When the (100) surface of non-polar orthorhombic (Pbcn) ZrO2 (with water at a chemical potential of -1.0 eV from a free molecule's energy at 0 K, lowest termination found) is calculated with r2SCAN+rVV10 (remark: this method missed its lab check; the Pbcn crystal isn't quite a minimum), the surface energy is 0.96 J/m².

When the (100) surface of cubic (Fm-3m) HfO2 (bare, lowest termination found) is calculated with r2SCAN+rVV10 (remark: not checked against measurements; keeps its phase only while its symmetry is held), the surface energy is 2.98 J/m².

We ran r2SCAN+rVV10 on the (100) surface of rutile (P42/mnm) TiO2 (with water at a chemical potential of -1.5 eV from a free molecule's energy at 0 K, lowest termination found) (remark: not checked against measurements) and found that its surface energy is 1.17 J/m² and its water coverage is 0 H2O per nm².

We ran r2SCAN+rVV10 on the (011) surface of non-polar orthorhombic (Pbcn) Hf0.5Zr0.5O2 (with water at a chemical potential of -1.0 eV from a free molecule's energy at 0 K, lowest termination found) (remark: not checked against measurements) and found that its surface energy is 1.94 J/m² and its water coverage is 0 H2O per nm².